Computed values

Crystal & Symmetry & Case & Method & Result \\
\hline
2H delafossite YCuO$_{2}$(21$\bar{3}$0) surface & - & - & r²SCAN & E$_{surf}$ 1.05 J/m² \\
CaNb2O4 & Pbcm & temperature: 300 & Boltzmann equation in r2SCAN & orientation-averaged phonon thermal conductivity at 300 K from r²SCAN Boltzmann transport calculations 16.86 W/m·K; smallest principal value of the lattice thermal conductivity tensor at 300 K calculated with the r²SCAN functional 4.94 W/m·K; κ$_{L}$,max/κ$_{L}$,min at 300 K (r2SCAN, BTE) 4.79; r2SCAN Boltzmann-equation mean phonon linewidth relative to frequency at 300 K 0.63 %; fractional contribution of intermode tunnelling to κ$_{ph}$ at T = 300 K from the phonon Boltzmann equation in r2SCAN 2.25 % \\